Calculated properties

formula & symmetry & case & functional & remark & result \\
\hline
CH$_{3}$COOH + SiF(OSiH$_{3}$)$_{3}$ = SiF(OSiH$_{3}$)$_{2}$(OC(O)(CH$_{3}$)) + SiH$_{3}$(OH) (aqueous, forward reaction) & - & 1 M undissociated species in pure water, implicit solvent only & PBE0-D3(BJ)/SMD//B3LYP-D4 & checked against only a few measurements & Δ$_{r}$G(25 °C) 32.9 kJ/mol \\
uncovered (0001) face of cobalt & - & C atom (bonded to H and 2 N; C-N 1.32 to 1.34 Å) of intact adsorbed 1,2,4-triazole, θ = 1.19 nm⁻² & RPBE ΔSCF on r2SCAN+rVV10 geometries & its lab check passed, but had no case like this; a charge-transfer final state, so the main line may lie higher & C 1s binding energy (referenced to the Fermi level, calibrated to one measured line) 286.22 eV \\
Mo & Im-3m & randomly placed Ir atoms on Mo sites, 3.0 per 100 lattice sites & DFT (PBEsol) & - & ρ 10.8 g/cm3; ΔV/V$_{0}$ vs. the defect-free crystal with equal site count (uncertainty ≥ 0.5 percentage points) -0.3 % \\
decomposition of HCOOH* into HCOO* and H* over Rh(111) with MeCp preadsorbed at 1.9 × 10¹⁴ cm⁻² & - & surface cell area 1.57 nm² & RPBE//rev-vdW-DF2 & the clean surface's cell may differ in width & E$_{TS}$(covered) − E$_{TS}$(clean), both relative to the gas phase 0.06 eV \\
diffusion of the pair of substitutional S and a vacancy on Cu sites in bulk θ-CuAl2 & - & - & r2SCAN meta-GGA & this method missed its lab check; the defect's lowest form includes an antisite, and might come apart; a path might leave an antisite behind & migration energy 1.31 eV \\
TiN(111), with a full layer of NH in the places of the next N & - & reaction N-H* + BCl3 → N-BCl2* + HCl (first ligand exchange), 0.93 nm² cell & r2SCAN+rVV10 & - & formed B-N bond length in the final state (FS) 1.37 angstrom \\
V_O–NH complex near the a-Al$_{2}$O$_{3}$/β-Ga$_{2}$O$_{3}$($\bar{2}$01) interface & - & 1.1 Å deep in a-Al$_{2}$O$_{3}$, measured from interface 1 & r2SCAN meta-GGA & one site in one model; one charge is only metastable; the glass itself may hold the carrier; the passivant doesn't stay bonded at the defect; the same calculation in HSE06 missed its lab check & ε(+1/0) above the β-Ga$_{2}$O$_{3}$ valence band maximum 0.63 eV \\
AlN & - & Hf$_{Al}$-N$_{i}$, charge -2, atom: N with 5 Al at 1.94 to 2.05 Å, 1 Hf at 2.12 Å and 3 N at 2.28 to 2.31 Å, part of the defect & HSE06 ΔSCF on r2SCAN geometries & such values missed their lab check & N 1s core-level binding energy shift from the defect-free crystal -3.11 eV \\
one H substituting for O in amorphous In-Sn-Zn oxide (In:Sn:Zn = 4:1:1) & - & site-averaged value & HSE06 hybrid DFT & a learned potential made the glass; not checked against measurements; in r2SCAN it would probably ionise first at some sites & lowest saddle-point energy relative to the initial site for one H hop between metals, q = +1 1.49 eV; E$_{a}$,min of the single hop from H on metal to hydroxyl, q = +1 0.96 eV \\
MgZn$_{3}$Se$_{4}$ & P$\bar{4}$3m & Ga$_{Mg}$, ordered alloy, under the most favorable growth conditions for the defect, Δμ_Ga = 0 eV and Δμ_Mg = -1.56 eV relative to the elemental phases & r2SCAN with HSE06 band edges & not checked against measurements & defect formation energy of the +1 charge state for E$_{F}$ at the valence band edge -1.50 eV; defect formation energy of the -1 charge state for E$_{F}$ at the valence band edge 3.95 eV; defect formation energy E^f for a mid-gap Fermi level -0.18 eV \\
isolated TiO$_{2}$(101) slab of 6 cation layers cleaved from bulk anatase (I41/amd) & - & 2×1 cell, bare, 1 Mg and 1 V_O per 39 Å² cell with Mg substituted for Ti, dopants in the outermost cation layer & one-shot HSE06 on r2SCAN+rVV10 orbitals and geometries & not checked against measurements; the k-mesh can miss a band edge & E$_{vac}$ − E$_{VBM}$ at the surface closest to the dopants 7.85 eV; VBM depth below the far-side vacuum level 8.37 eV \\
gas-phase ligand-exchange reaction WH$_{3}$(O)F + AlH$_{3}$ → WH$_{4}$(O) + AlH$_{2}$F & - & - & collision-limit rate theory on PBE0-D3(BJ)//ωB97X-D3(BJ) & not checked against measurements; no saddle was found, and the real rate may be far lower; the pair may be trapped as a complex & log10 of the upper-bound bimolecular rate constant in cm³/(molecule·s) at 100 °C (high-pressure limit) -10.3; log10 of the upper-bound bimolecular rate constant in cm³/(molecule·s) at 200 °C (high-pressure limit) -9.9; log10 of the upper-bound bimolecular rate constant in cm³/(molecule·s) at 300 °C (high-pressure limit) -9.7; log10 of the upper-bound bimolecular rate constant in cm³/(molecule·s) at 400 °C (high-pressure limit) -9.6 \\
free-standing (101) slab of polar orthorhombic (Pca21) ZrO$_{2}$ with 8 cation layers & - & polar axis ∥ c, 1 O removed and 1 NH put in instead at each surface of a 37 Å² cell & r2SCAN+rVV10 & not checked against measurements; it may have no barrier to the lower form; sensitive to the arrangement of H; only metastable; the k-mesh can miss a band edge & ionization energy at the positive polar face 4.59 eV; electron affinity E$_{vac}$ − E$_{C}$ on the side with negative bound polarization charge 3.41 eV; calculated bandgap energy (counting any surface states) 2.77 eV \\
reaction AlH3(N(CH3)3)* → AlH3* + N(CH3)3* on Al/Rh-terminated RhAl(110) precovered with 5.9 Cl per nm² & - & surface cell area 1.01 nm² & harmonic transition-state theory on RPBE//rev-vdW-DF2 & the layer rearranges into a higher form than its reference, and a lower one may exist; the barrier may be too high, as the path starts above the reactants' lowest state; only an estimate, as no saddle converged; may be too fast, as any rise to the separated fragments isn't counted & log10 k$_{f}$(200 °C) in s⁻¹ 2.5; log10 k$_{f}$(300 °C) in s⁻¹ 4.5; log10 k$_{f}$(400 °C) in s⁻¹ 5.9 \\
OH-terminated α-cristobalite SiO$_{2}$(101) with 4.9 single Si-OH groups per nm² & - & band of the Mo-N stretch of N bonded to two C and Mo (3 modes per cell) at the reacting site after the step O-H* + Mo(NMe2)4 → O-Mo(NMe2)3* + HNMe2, cell area 1.6 nm² & r2SCAN+rVV10 & not checked against measurements; the product may have lower forms; less sure, as it couples to atoms that were held & IR band intensity per simulation cell (electric field along the surface normal) 12 km/mol \\
short-circuited WN(0001)/ZnO(0001)/WN(0001) capacitor with a wurtzite film and N-terminated electrodes & - & film thickness 8 cation planes, NiAs-structured WN strained in-plane to match the film, atomically sharp interfaces, single-domain state & r2SCAN+rVV10 & the same calculation in HSE06 missed its lab check; an electrode reconstructed; a band edge is near the Fermi level in r2SCAN+rVV10, so carriers may spill into the film & electron barrier height for polarization directed away from the interface 0.09 eV; Schottky barrier for electrons Φ$_{Bn}$ (P toward the contact) 0.43 eV; p-type Schottky barrier with polarisation pointing away from the interface 1.09 eV; p-type Schottky barrier with polarisation pointing towards the interface 0.75 eV \\
PtSe$_{2}$/Ga$_{2}$S$_{3}$ heterobilayer with polar α-In$_{2}$Se$_{3}$-type Ga$_{2}$S$_{3}$ & - & PtSe$_{2}$ (1×1) on the four-coordinate face of the polar monolayer (1×1), the latter strained to match and polarized toward the interface & optB86b-vdW & not checked against measurements; sensitive to the choice of valence shells & binding energy between the layers 20.44 meV/Å²; vertical distance between the nearest atomic planes of adjacent layers 2.960 angstrom \\
amorphous Al2SiO5 & - & reaction Al-O + H2 → Al-H + H-O of one molecule with one Al-O bond, at one 1.7 Å bond picked for a low transition state and for a low product, with the attacked Al bonded to 4 O, and the leaving O to 2 Al at an angle of 126° to the bond & transition-state theory on r2SCAN+rVV10 & not checked against measurements; a learned potential made the glass; other bonds change too; the attacked bond doesn't fully break; no tunnelling or back reaction & log10 of the pre-exponential factor in s⁻¹ at 25 °C, including the zero-point contribution 13.6; log10 of the pre-exponential factor in s⁻¹ at 400 °C, including the zero-point contribution 12.9; log10 of the pre-exponential factor in s⁻¹ at 900 °C, including the zero-point contribution 12.5 \\
baddeleyite-type HfO$_{2}$ & - & Lu$_{Hf}$-Sn$_{Hf}$, charge 0, spin 1/2, about C1 symmetry, nucleus: Hf with 7 O at 2.00 to 2.32 Å, 2.15 Å from the atom with the most spin & r2SCAN on HSE06 geometries & the isotropic part lacks core polarization & isotropic hyperfine coupling constant of ¹⁷⁷Hf -20.1 MHz; ¹⁷⁷Hf anisotropic hyperfine parameter b (A∥ = a + 2b) 1.23 MHz \\
a-SiO_x with x = 1.75 (simulation cell: Si$_{40}$O$_{70}$) & - & reaction Si-Si + NH3 → Si-NH2 + H-Si of one molecule with one Si-Si bond, one typical site, d(Si–Si) = 2.32 Å, attacked Si bound to 3 O + 1 Si, leaving Si to 2 O + 2 Si, ∠(attacked–leaving–neighbor) = 106°, 106°, 117° & r2SCAN on r2SCAN+rVV10 geometries & the same calculation in r2SCAN+rVV10 missed its lab check on reaction energies; the glass is a bond-switching model; other bonds change too & reaction energy relative to the gas-phase molecule and the pristine glass (negative = exothermic) 0.38 eV \\
surface-fluorinated monoclinic ZrO$_{2}$($\bar{1}$11) (F coverage: 18.0 atoms/nm²) & - & reaction Zr* + 4 F* + 2 NMe3(g) → Zr vacancy + ZrF4(NMe3)2(g) at a top Zr atom (originally bonded to 6 F; already out on the surface, 6.4 Å from its lattice site), rebuilt surface geometry, in-plane cell area 1.33 nm² & r2SCAN+rVV10 & not checked against measurements; the surface has many rebuilt forms, and lower ones may exist; the surface is metastable, as it has a lower form & overall reaction energy per atom removed 0.31 eV \\
uncovered (111) face of iridium & - & surface Ir atom (bonded to 9 Ir, and to Co of the adsorbate; level with the adsorbate-free surface's top heavy atom) beside reacted Co(CO)3(NO) (split into C2CoNO3 (on Ir) and CO (on Ir)), θ = 0.98 nm⁻² & r2SCAN ΔSCF on r2SCAN+rVV10 geometries & its lab check passed, but had no case like this; other products may be lower & Ir 4f7/2 binding energy (referenced to the Fermi level, calibrated to one measured line) 60.35 eV; Ir 4f7/2 binding energy shift relative to the substrate peak -0.46 eV; initial-state Ir 4f7/2 chemical shift referenced to the substrate signal -0.45 eV; relaxation contribution to the Ir 4f7/2 chemical shift with respect to the substrate peak -0.01 eV \\
aqueous Cd(OH)(H$_{2}$O)$_{2}$-SeH + HF reaction (Cd–Se cleavage, CdSe cluster model) & - & with 3 extra explicit water molecules and 1 M etchant, via a direct route with no adduct, other than the lowest route identified & ωB97M-V/SMD//B3LYP-D4 & this method missed its lab check; the metal has fewer neighbors than in many solids, so may react far more easily than its film; the metal may hold too few waters; ωB97M-V's barriers on metals are below measured ones & overall free-energy barrier ΔG‡ (25 °C, largest climb from the reactants or any earlier minimum) 61.8 kJ/mol \\
amorphous phase of In-Ga-Zn-O with 5:1:6 cation stoichiometry & - & In atom (with a share of the trapped electrons; neighbours O at 2.11, 2.14, 2.23 and 2.51 Å; nearest metal Zn at 2.83 Å; 1.56 Å from the defect) at an O vacancy with one H 3.3 Å away (charge -1; as H on metal; the missing O was bonded to 2 In and 2 Zn; the metals nearest to the vacant site are In at 1.6 Å, Zn at 1.8 Å, Zn at 2.0 Å, Zn at 2.3 Å and Zn at 3.6 Å) & HSE06 on r2SCAN geometries & such values missed their lab check, which had only other elements; a learned potential made the glass; it may ionize in a larger cell; metals trap two of the electrons, and in HSE06 such forms are almost never as stable as charge +1 & ¹¹⁵In quadrupole coupling C_Q (eQV_zz/h) 293 MHz; quadrupole asymmetry parameter η 0.43 \\